Simulation summary

Q: What does r²SCAN give for a defect pair of a H interstitial defect and a C atom occupying an O lattice site in monoclinic HfO2 [P2_1/c] (on O bonded to 3 Hf at 2.08 Å on average, magnetization 0 μB per cell at charge +3 and 1 μB per cell at charge +2, not the lowest-energy form at charge +3) (remark: it has rearranged away from the named sites; one charge is never the lowest (negative U); this method missed its lab check)?
A: The transition level ε(+2/+3) measured from the VBM is 1.46 eV and the transition level ε(+2/+3) measured down from the CBM is 3.13 eV.

Q: What does r²SCAN with HSE06 band edges give for K on Si's site in 3C-SiC [F-43m]?
A: The transition level ε(0/+1) measured from the VBM is 1.50 eV, the transition level ε(0/+1) measured down from the CBM is 0.73 eV, the transition level ε(−1/0) measured from the VBM is 2.04 eV and the transition level ε(−1/0) measured down from the CBM is 0.19 eV.